{"compound": "orthorhombic Ag2 Hf1 Rb2 S4", "space_group": "No. 21", "method": "r2SCAN", "enthalpy of formation [eV/atom]": -1.22}
{"compound": "trigonal S2 Se4 Sn2 Zr1", "space_group": "No. 156", "method": "rVV10", "enthalpy of formation [eV/atom]": -0.73}
{"compound": "hexagonal Ca1 Ge1 Pd1", "space_group": "No. 194", "method": "HSE06", "remark": "doubtful: it includes the strain energy of another functional's geometry", "enthalpy of formation [eV/atom]": -0.77}
{"compound": "monoclinic Ba1 Sr4 Te5", "space_group": "No. 12", "method": "AM05", "remark": "doubtful: it includes the strain energy of another functional's geometry", "enthalpy of formation [eV/atom]": -1.71}
{"compound": "orthorhombic Cs2 F4 Ta1", "space_group": "No. 69", "method": "SCAN+rVV10", "enthalpy of formation [eV/atom]": -2.30}
{"compound": "hexagonal Ge2 Hf3 Si1 W3", "space_group": "No. 189", "method": "rev-vdW-DF2", "remark": "doubtful: it includes the strain energy of another functional's geometry", "enthalpy of formation [eV/atom]": -0.41}
{"compound": "LiIrS2", "space_group": "P-3m1", "method": "PET-OMat-S (machine-learned potential)", "enthalpy of formation [eV/atom]": -0.76}
{"compound": "tetragonal Cu1 Pt2 Ti1", "space_group": "No. 139", "method": "AM05", "remark": "doubtful: it includes the strain energy of another functional's geometry", "enthalpy of formation [eV/atom]": -0.76}
{"compound": "tetragonal Cs1 Li1 Se1", "space_group": "No. 129", "method": "rev-vdW-DF2", "enthalpy of formation [eV/atom]": -1.26}
{"compound": "trigonal K3 Lu1 Nb2 O8", "space_group": "No. 164", "method": "SCAN+rVV10", "enthalpy of formation [eV/atom]": -2.92}
{"compound": "tetragonal Ge1 S1 Tl2", "space_group": "No. 122", "method": "BEEF-vdW", "enthalpy of formation [eV/atom]": 0.07}
{"compound": "hexagonal Ag1 As1 Be1", "space_group": "No. 194", "method": "HSE06", "remark": "doubtful: it includes the strain energy of another functional's geometry", "enthalpy of formation [eV/atom]": -0.01}
{"compound": "cubic Ag1 Cu4 Zr1", "space_group": "No. 216", "method": "HSE06", "enthalpy of formation [eV/atom]": -0.13}
{"compound": "trigonal Al1 Ba1 H1 Sn1", "space_group": "No. 156", "method": "PET-OMat-S+D3(BJ) (machine-learned potential)", "enthalpy of formation [eV/atom]": -0.53}
{"compound": "B3AlNSb3", "space_group": "R3m", "method": "TM", "enthalpy of formation [eV/atom]": 0.67}
{"compound": "trigonal Al1 Au2 In1 Zn1", "space_group": "No. 156", "method": "PBEsol", "enthalpy of formation [eV/atom]": -0.22}
{"compound": "rhombohedral Mg2 O7 Zn5", "space_group": "No. 160", "method": "r2SCAN", "enthalpy of formation [eV/atom]": -1.97}
{"compound": "CaScAu2Pb2", "space_group": "P-3m1", "method": "PET-OMat-S (machine-learned potential)", "enthalpy of formation [eV/atom]": -0.49}
{"compound": "MgSiF6", "space_group": "R-3", "method": "PBEsol", "enthalpy of formation [eV/atom]": -3.36}
{"compound": "SrGe2Te3", "space_group": "P-3m1", "method": "LDA", "enthalpy of formation [eV/atom]": -0.57}
{"compound": "trigonal Se5 Te1 Ti3", "space_group": "No. 156", "method": "rVV10", "enthalpy of formation [eV/atom]": -1.01}
{"compound": "trigonal N3 Sc1 Zr2", "space_group": "No. 164", "method": "PBEsol", "remark": "doubtful: two programs disagree under PBEsol", "enthalpy of formation [eV/atom]": -2.01}
{"compound": "NiZn4Cu2", "space_group": "I4/mmm", "method": "vdW-DF-cx", "remark": "doubtful: it includes the strain energy of another functional's geometry", "enthalpy of formation [eV/atom]": -0.03}
{"compound": "monoclinic Au1 Se4 W1", "space_group": "No. 10", "method": "HSE06", "enthalpy of formation [eV/atom]": -0.09}